Computed values

[RPA@PBEsol//r²SCAN+rVV10] NH2 on TiN(111) with the next N layer replaced by a full layer of O, intact molecule, surface coverage 1.08 nm^-2 (remark: not checked against measurements; an idealized termination; a bond of the surface opens): adsorption energy (negative if bound) = -2.52 eV
[ωB97M-V//r²SCAN+rVV10] PCl3 on the hydroxylated (-111) facet of monoclinic-phase HfO2 bearing both terminal (2.3 nm⁻²) and bridging (2.3 nm⁻²) OH, intact molecule, surface coverage 0.76 nm^-2 (remark: not checked against measurements; at best metastable, as a reacted form is lower in r2SCAN+rVV10): adsorption energy (negative if bound) = -0.94 eV
[RPBE-D3//r²SCAN+rVV10] HCHO/α-Al2O3(0001) adsorption system, bare surface, intact molecule, surface coverage 0.73 nm^-2: adsorption energy (negative if bound) = -1.39 eV
[r²SCAN+rVV10] InI3 adsorbed on α-cristobalite SiO2(101) with 4.9 single silanols per nm², coverage 0.61 per nm², intact (remark: this method missed its lab check; counts from the monomer, though the vapour can be largely dimers): adsorption energy (negative if bound) = -1.18 eV
[rev-vdW-DF2//r²SCAN+rVV10] HexSH adsorbed on amorphous Si3N4 with 4.3 NH2 and 4.3 NH per nm², coverage 0.86 per nm², intact (remark: not checked against measurements; one small patch, and a learned potential made the glass; the surface is metastable, as it has a lower form): adsorption energy (negative if bound) = -0.81 eV
[r²SCAN+rVV10//rev-vdW-DF2] CF3CHO/Ir(211) (remark: the same calculation in rev-vdW-DF2 missed its lab check): adsorption energy E_ads (negative = bound) = -2.22 eV, formation energy referenced to gas-phase H2O, CH4, HF and H2 = 2.95 eV
[RPBE//rev-vdW-DF2] CH3CH(CH3)OH adsorbed on Si-terminated C54-TiSi2(111) (remark: the same calculation in rev-vdW-DF2 missed its lab check): adsorption energy E_ads (negative = bound) = 0.06 eV, formation energy w.r.t. CH4(g) + H2O(g) + H2(g) = 2.65 eV
[rev-vdW-DF2] MoO2Br2 adsorbed on Mo(321) already carrying 10.8 H adatoms per square nanometre, A = 1.11 nm² (remark: this method missed its lab check on clean surfaces; it may split as it lands; a ligand has nearly left the adsorbed molecule): adsorption energy E_ads (negative = bound) = -5.02 eV
[RPA+rSE@PBEsol//r²SCAN+rVV10] CH4(ads) on bare monoclinic-phase ZrO2(-111), intact molecule, surface coverage 0.75 nm^-2 (remark: not checked against measurements): adsorption energy (negative if bound) = -0.28 eV
[rev-vdW-DF2] CH3CH(CH3)CH2CH(CH3)CH3 adsorbed on Ru(10-11) (remark: this method missed its lab check): adsorption energy E_ads (negative = bound) = -0.80 eV, energy of formation from CH4(g) and H2(g) = 2.95 eV
[HSE06-D3//r²SCAN+rVV10] SiH4 on the unhydroxylated, clean rutile GeO2(110) slab, intact molecule, surface coverage 0.93 nm^-2 (remark: not checked against measurements; depends on the slab's thickness; at best metastable, as a reacted form is lower in r2SCAN+rVV10): adsorption energy (negative if bound) = -0.57 eV
[optB88-vdW//rev-vdW-DF2] Si3H8/CoSi2(111) (Si-terminated, Si precoverage 16.1 nm⁻²), A = 1.12 nm² (remark: the same calculation in rev-vdW-DF2 missed its lab check on clean surfaces): adsorption energy E_ads (negative = bound) = -0.59 eV, change in adsorbate binding energy from the clean surface (positive = weakened, negative = strengthened) = 0.04 eV